Simulation summary

Formula; Space group; System; Functional; Room-temperature resistivity [micro-ohm cm]; measured
Y2Ir2Cu; Immm; on the lattice of Y2Ir2Ag; DFT (PBEsol); 35.4; -
SnAuSb; Pmn2₁; -; DFT (r2SCAN); 20.9; -
TiRhGe; P63/mmc; -; DFT (PBEsol); 20.8; -
NiPtW; I4mm; -; DFT (r2SCAN); 16.4; -
Ba2CuAu; R3m; on the lattice of Ba2CuZn; DFT (PBEsol); 28.4; -
MgScInAl; Pmmm; -; DFT (PBEsol); 8.4; -
Ga₅IrY; P4/mmm; -; DFT (PBEsol); 18.2; -
Mo₂C (molybdenum hemicarbide); Pnnm; -; DFT (PBEsol); 18.9; Mo2C (phase not stated): resistivity 57 μΩ cm
GaTi₆O; R3̄; -; DFT (PBEsol); 95.0; -
VWIrNi; Pmmm; -; DFT (PBEsol); 12.3; -
Ir₃Cu₃V₂; P6̄m2; -; DFT (PBEsol); 35.5; -
Al₈RhTi₂; P4/mmm; -; DFT (PBEsol); 20.7; -
ordered Ti₀.₅Hf₀.₅B; Amm2; -; DFT (r2SCAN); 18.6; -
SnAgHf₄N₂; P6̄m2; -; DFT (r2SCAN); 30.6; -
CaAu2GaAl; I-4m2; on the lattice of CaZn2GaAl; DFT (r2SCAN); 16.2; -
VW; Amm2; on the lattice of TiW; DFT (PBEsol); 15.9; -